At the CCSD(T)//PBE0-D3(BJ) level, the gas-phase reaction RhCp(C4H6) → Rh(C4H6) + Cp (C4H6: butadiene) (remark: not checked against measurements) shows a bond dissociation enthalpy (BDE) at 298 K of 461.6 kJ/mol.
At the ωB97M-V//PBE0-D3(BJ) level, the gas-phase reaction Zr(NMe2)3(Me-amd) → Zr(NMe2)3 + Me-amd (Me-amd: N,N'-dimethylacetamidinato) (remark: not checked against measurements) shows a bond dissociation enthalpy (BDE) at 298 K of 449.5 kJ/mol, a Gibbs free energy change of the reaction at 298 K and 1 bar of 393 kJ/mol, a Gibbs free energy change of the reaction at 500 K and 1 bar of 353 kJ/mol and a Gibbs free energy change of the reaction at 700 K and 1 bar of 313 kJ/mol.
According to ωB97M-V//PBE0-D3(BJ), the gas-phase reaction SnF2Cl2 → SnF2Cl + Cl has a bond dissociation enthalpy (BDE) at 298 K of 350.0 kJ/mol, a Gibbs free energy change of the reaction at 298 K and 1 bar of 308 kJ/mol, a Gibbs free energy change of the reaction at 500 K and 1 bar of 278 kJ/mol and a Gibbs free energy change of the reaction at 700 K and 1 bar of 249 kJ/mol.
At the CCSD(T)//PBE0-D3(BJ) level, the gas-phase reaction BCl2(SH) → BCl2 + SH (remark: not checked against measurements) shows a bond dissociation enthalpy (BDE) at 298 K of 432.9 kJ/mol.
According to ωB97M-V//PBE0-D3(BJ), the gas-phase reaction ReO3(NEt2) → ReO3 + NEt2 (remark: not checked against measurements) has a bond dissociation enthalpy (BDE) at 298 K of 341.1 kJ/mol, a Gibbs free energy change of the reaction at 298 K and 1 bar of 286 kJ/mol, a Gibbs free energy change of the reaction at 500 K and 1 bar of 248 kJ/mol and a Gibbs free energy change of the reaction at 700 K and 1 bar of 210 kJ/mol.
According to CCSD(T)//PBE0-D3(BJ), the gas-phase reaction AlBr3(CO) → AlBr3 + CO has a bond dissociation enthalpy (BDE) at 298 K of 42.5 kJ/mol.
According to CCSD(T)//PBE0-D3(BJ), the gas-phase reaction SiF3 → SiF2 + F has a bond dissociation enthalpy (BDE) at 298 K of 436.1 kJ/mol.
At the r2SCAN-D4//PBE0-D3(BJ) level, the gas-phase reaction Hf(iBu)(OMe)3 → Hf(OMe)3 + iBu (remark: not checked against measurements) shows a bond dissociation enthalpy (BDE) at 298 K of 279.4 kJ/mol.
At the PBE0-D3(BJ) level, the gas-phase reaction PH2(CF3) → PH2 + CF3 shows a bond dissociation enthalpy (BDE) at 298 K of 288.1 kJ/mol and a reaction entropy change at 298 K, 1 bar of 165 J/(mol K).
At the ωB97M(2)//PBE0-D3(BJ) level, the gas-phase reaction HfF(OH)3 → Hf(OH)3 + F (remark: not checked against measurements) shows a bond dissociation enthalpy (BDE) at 298 K of 658.1 kJ/mol.
At the PBE0-D3(BJ) level, the gas-phase reaction GeCl3(NC4H8) → GeCl3 + NC4H8 (NC4H8: pyrrolidino) (remark: not checked against measurements) shows a bond dissociation enthalpy (BDE) at 298 K of 279.0 kJ/mol and a reaction entropy change at 298 K, 1 bar of 188 J/(mol K).
According to r2SCAN-D4//PBE0-D3(BJ), the gas-phase reaction HfCl3(NMe2) → HfCl3 + NMe2 (remark: not checked against measurements) has a bond dissociation enthalpy (BDE) at 298 K of 381.7 kJ/mol.
At the ωB97M(2)//PBE0-D3(BJ) level, the gas-phase reaction InMe2(iPr) → InMe2 + iPr (remark: not checked against measurements) shows a bond dissociation enthalpy (BDE) at 298 K of 230.4 kJ/mol.
According to r2SCAN-D4//PBE0-D3(BJ), the gas-phase reaction Si(NMe2)3(OEt) → Si(NMe2)3 + OEt (remark: not checked against measurements) has a bond dissociation enthalpy (BDE) at 298 K of 467.0 kJ/mol.
According to PBE0-D3(BJ), the gas-phase reaction CuBr2 → CuBr + Br has a bond dissociation enthalpy (BDE) at 298 K of 221.3 kJ/mol and a reaction entropy change at 298 K, 1 bar of 121 J/(mol K).
According to r2SCAN-D4//PBE0-D3(BJ), the gas-phase reaction Ti(tBu)(OMe)3 → Ti(OMe)3 + tBu has a bond dissociation enthalpy (BDE) at 298 K of 199.3 kJ/mol.
According to ωB97M-V//PBE0-D3(BJ) in PySCF, the gas-phase reaction CoCl2(NCMe) → CoCl2 + MeCN (NCMe: acetonitrile) (remark: this method missed its lab check) has a bond dissociation enthalpy (BDE) at 298 K of 80.7 kJ/mol.
At the ωB97M(2)//PBE0-D3(BJ) level, the gas-phase reaction RuBr → Ru + Br (remark: not checked against measurements; spin-orbit coupling is treated only roughly) shows a bond dissociation enthalpy (BDE) at 298 K of 305.4 kJ/mol.
At the PBE0-D3(BJ) level, the gas-phase reaction SnCl3(NHtBu) → SnCl3 + NHtBu (remark: not checked against measurements) shows a bond dissociation enthalpy (BDE) at 298 K of 266.6 kJ/mol and a reaction entropy change at 298 K, 1 bar of 191 J/(mol K).
According to PBE0-D3(BJ), the gas-phase reaction Ga(OMe)3 → Ga(OMe)2 + OMe (remark: not checked against measurements) has a bond dissociation enthalpy (BDE) at 298 K of 336.3 kJ/mol and a reaction entropy change at 298 K, 1 bar of 170 J/(mol K).
At the ωB97M(2)//PBE0-D3(BJ) level, the gas-phase reaction InMe3(NH3) → InMe3 + NH3 (remark: this method missed its lab check) shows a bond dissociation enthalpy (BDE) at 298 K of 62.1 kJ/mol.
According to ωB97M-V//PBE0-D3(BJ), the gas-phase reaction TiCl3(NHtBu) → TiCl3 + NHtBu (remark: not checked against measurements; unsure, as CCSD(T) disagrees) has a bond dissociation enthalpy (BDE) at 298 K of 304.8 kJ/mol, a Gibbs free energy change of the reaction at 298 K and 1 bar of 250 kJ/mol, a Gibbs free energy change of the reaction at 500 K and 1 bar of 211 kJ/mol and a Gibbs free energy change of the reaction at 700 K and 1 bar of 173 kJ/mol.
At the CCSD(T)//PBE0-D3(BJ) level, the gas-phase reaction ReH(CO)5 → ReH(CO)4 + CO (remark: not checked against measurements) shows a bond dissociation enthalpy (BDE) at 298 K of 192.1 kJ/mol.
According to ωB97M(2)//PBE0-D3(BJ), the gas-phase reaction Zr(nPr)Cl3 → ZrCl3 + nPr (remark: not checked against measurements) has a bond dissociation enthalpy (BDE) at 298 K of 281.4 kJ/mol.
At the r2SCAN-D4//PBE0-D3(BJ) level, the gas-phase reaction Zr(OH)(OMe)3 → Zr(OH)(OMe)2 + OMe (remark: not checked against measurements) shows a bond dissociation enthalpy (BDE) at 298 K of 443.9 kJ/mol.
At the ωB97M(2)//PBE0-D3(BJ) level, the gas-phase reaction Ga(nacnac) → Ga + nacnac (nacnac: N,N'-dimethyl-2,4-pentanediiminato) (remark: not checked against measurements) shows a bond dissociation enthalpy (BDE) at 298 K of 400.2 kJ/mol.
According to CCSD(T)//PBE0-D3(BJ), the gas-phase reaction ScCl3(NHMe2) → ScCl3 + HNMe2 (remark: not checked against measurements) has a bond dissociation enthalpy (BDE) at 298 K of 187.5 kJ/mol.
At the ωB97M(2)//PBE0-D3(BJ) level, the gas-phase reaction Ag(hfac)(py) → Ag(hfac) + pyridine (hfac: hexafluoroacetylacetonato, py: pyridine) (remark: not checked against measurements) shows a bond dissociation enthalpy (BDE) at 298 K of 122.3 kJ/mol.
At the r2SCAN-D4//PBE0-D3(BJ) level, the gas-phase reaction Si(NHiPr)(OMe)3 → Si(OMe)3 + NHiPr (remark: not checked against measurements) shows a bond dissociation enthalpy (BDE) at 298 K of 424.7 kJ/mol.
At the CCSD(T)//PBE0-D3(BJ) level, the gas-phase reaction Si(OMe)3(dmae) → Si(OMe)3 + dmae (dmae: 2-dimethylaminoethoxo) (remark: not checked against measurements) shows a bond dissociation enthalpy (BDE) at 298 K of 529.7 kJ/mol.
At the PBE0-D3(BJ) level, the gas-phase reaction Mn(dmae)2 → Mn(dmae) + dmae (dmae: 2-dimethylaminoethoxo) (remark: not checked against measurements; the functionals disagree widely) shows a bond dissociation enthalpy (BDE) at 298 K of 400.1 kJ/mol and a reaction entropy change at 298 K, 1 bar of 210 J/(mol K).
According to ωB97M-V//PBE0-D3(BJ), the gas-phase reaction AuCl(PMe3) → AuCl + PMe3 (remark: this method missed its lab check) has a bond dissociation enthalpy (BDE) at 298 K of 281.0 kJ/mol, a Gibbs free energy change of the reaction at 298 K and 1 bar of 234 kJ/mol, a Gibbs free energy change of the reaction at 500 K and 1 bar of 201 kJ/mol and a Gibbs free energy change of the reaction at 700 K and 1 bar of 168 kJ/mol.